DFT results

Q: What does rev-vdW-DF2 give for orthorhombic BaTe4Tl2 [Cccm, orthorhombic]?
A: The density of states within about 0.4 eV of the Fermi level is 0.194 states/eV per atom.